{"formula": "TiNbW2Al12", "sg": "Fmmm, no. 69", "xc": "r2SCAN+SOC", "DOS within ~0.4 eV of EF [states/eV per atom]": 0.269}
{"formula": "WTiN2", "sg": "P-3m1, no. 164", "xc": "WC", "theoretical energy band gap [eV]": 0.0}
{"formula": "(10-10) Pt2Si surface", "sg": "P-62m, no. 189", "case": "22.5 Å film", "xc": "vdW-DF2", "DOS within ~0.2 eV of EF [states/eV per atom]": 0.242}
{"formula": "MgCd2ZnTe4", "sg": "I-4, no. 82", "case": "neutral vacancy on the magnesium sublattice, 32-atom cell", "xc": "r²SCAN", "remark": "doubtful: the moment doesn't fit the electron count, so bands are partly filled on this k-mesh", "net spin magnetisation per cell [μ_B]": 0.558, "largest on-site spin moment [μ_B]": 0.050}
{"formula": "GeSiN2O", "sg": "P1", "xc": "r²SCAN", "unit-cell edge length a [Å]": 4.985, "length of lattice vector b [Å]": 5.362, "unit-cell edge length c [Å]": 5.362}
{"formula": "AuBe", "sg": "P213", "xc": "GGA-PBEsol", "unit-cell edge length a [Å]": 4.678, "density [g/cm³]": 13.36, "⟨dNN⟩ [Å]": 2.494, "shortest nearest-neighbor distance [Å]": 2.494, "experimental value": "a = 4.67 Å (β, FeSi type (B20))"}
{"formula": "(11-20) GaInAsSb surface", "sg": "P3m1, no. 156", "case": "8.7 Å film", "xc": "MACE-MPA-0 (machine-learned potential)", "surface energy per unit area [J m⁻²]": 0.4}
{"formula": "InAlN2", "sg": "P3m1", "case": "neutral N interstitial, 36-atom cell", "xc": "r²SCAN", "theoretical largest spacing between adjacent energy levels near the Fermi level [eV]": 0.408, "theoretical electronic gap between occupied and empty levels [eV]": 0.408, "experimental value": "Al0.5In0.5N (alloy, wurtzite, P63mc): optical gap 2.56 eV (film, sputtered on sapphire, degenerate n-type 10^20-10^21 cm-3, Burstein-Moss shifted)"}
{"formula": "(001) CuAl5 surface", "sg": "P2/m, no. 10", "case": "6.7 Å film", "xc": "LDA", "⟨dNN⟩ [Å]": 2.709, "extent of the slab's atomic coordinates along the surface normal [Å]": 4.662, "shortest nearest-neighbor distance [Å]": 2.649}
{"formula": "AgIn", "case": "(100) film, about 7 Å thick (on the ordered crystal's own axes), with Ga for the outermost In", "xc": "r²SCAN", "vacuum work function [eV]": 4.4}
{"formula": "PtNiAl2", "sg": "I4/mmm, no. 139", "xc": "GGA-PBEsol", "mean atomic volume [Å^3/atom]": 13}
{"formula": "Bi3SbSe3Te3", "case": "2D slab", "xc": "r²SCAN", "theoretical largest spacing between adjacent energy levels near the Fermi level [eV]": 1.056, "theoretical electronic gap between occupied and empty levels [eV]": 1.056}
{"formula": "Co3Pd", "sg": "Pmm2, no. 25", "xc": "LDA", "unit-cell edge length a [Å]": 2.539, "length of lattice vector b [Å]": 4.033, "unit-cell edge length c [Å]": 4.383}
{"formula": "vacancy-ordered double perovskite Cs2PdI6", "case": "neutral vacancy on the cesium sublattice, 36-atom cell, from the pure elements", "xc": "PET-OMat-S+D3(BJ) (machine-learned potential)", "energy of formation [eV]": 4.3}
{"formula": "SnO", "sg": "Pnma, no. 62", "case": "2D slab, 2 layers", "xc": "rVV10", "⟨dNN⟩ [Å]": 2.163, "thickness d from the bottommost to the topmost atom [Å]": 8.650, "average layer-to-layer distance [Å]": 5.957}
{"formula": "B2 ScAg", "sg": "Pm-3m", "case": "(110) surface, 4.8 Å film", "xc": "PW91", "DOS within ~0.2 eV of EF [states/eV per atom]": 1.270}
{"formula": "(110) ordered Zr0.5Ti0.5Si2 surface", "sg": "F222, no. 22", "case": "6.4 Å film", "xc": "r²SCAN", "DOS within ~0.2 eV of EF [states/eV per atom]": 0.494}
{"formula": "Sn2GePb", "sg": "P3m1, no. 156", "xc": "GGA-PBEsol", "mean atomic volume [Å^3/atom]": 33}
{"formula": "zinc-blende BSb", "xc": "LDA", "mean atomic volume [Å^3/atom]": 17}
{"formula": "KO4I", "sg": "I41/a", "case": "S substituting for I, 1 in 4", "xc": "r²SCAN", "net spin magnetisation per cell [μ_B]": 1, "largest on-site spin moment [μ_B]": 0.225}
{"formula": "CdI2-type MgI2", "case": "2D slab, 1 layer", "xc": "PBE+D3(BJ)", "cleavage energy Ecl [J m⁻²]": 0.2}
{"formula": "MnO", "sg": "R-3m, no. 166", "case": "neutral vacancy on the manganese sublattice, 28-atom cell, Mn-rich", "xc": "AM05", "remark": "doubtful: it includes the strain energy of another functional's geometry", "energy of formation [eV]": -0.3}
{"formula": "MgV2O6", "sg": "C2/m", "case": "(110) surface, 6.5 Å film", "xc": "LDA+U", "remark": "doubtful: it includes the strain energy of another functional's geometry", "surface energy per unit area [J m⁻²]": 0.8}
{"formula": "ordered InSb0.25As0.75", "sg": "P-43m, no. 215", "xc": "LDA", "remark": "doubtful: it includes the strain energy of another functional's geometry", "ΔHf [eV per atom]": -0.2}